crystal; symmetry; method; result; experiment
Bi₁₀Ca₂O₁₇; P1, no. 1; r2SCAN+rVV10; average volume per atom 16.7 A^3/atom; -
Nb₃Sc₂Si₄; Pnma, no. 62; r2SCAN; bulk modulus B0 155 GPa; -
TiB₂; P-3m1, no. 164; r2SCAN; ΔHf -0.67 eV atom⁻¹; TiB2 (AlB2 type, P6/mmm): formation enthalpy = -323.84 kJ/mol (298 K)
epsilon-CoSi; -; r2SCAN; ΔHf -0.47 eV atom⁻¹; formation enthalpy = -100.3 kJ/mol
h-MgO; -; a fit to the RPA's screening (on r2SCAN's bands); screening parameter 1.38 Å⁻¹; -
UPb₃O₆; C2/c, no. 15; PBEsol; bulk modulus B0 42 GPa; -
Au₂Fe₆Si; I4/mmm, no. 139; r2SCAN; ΔHf -0.04 eV atom⁻¹; -
W₂Fe₂O₉; Cmmm, no. 65; r2SCAN; "density 6.36 g cm⁻³; ΔE vs. competing phases 97 meV/atom; cohesive energy per atom 5.89 eV atom⁻¹; DOS at the Fermi level 0.13 per eV per atom"; -